Simulation summary

According to DFT (PBEsol), In7P5As2 in R3m has a compression modulus of 63 GPa.
At the DFT (PBEsol) level, FeNi5Te6 in R-3 shows a compression modulus of 114 GPa.
At the DFT (PBEsol) level, YPtAuAg in I-4m2 shows a compression modulus of 136 GPa.
According to PET-OMAD-S (machine-learned potential), InAl2PAs2 in P3m1 has a compression modulus of 66 GPa.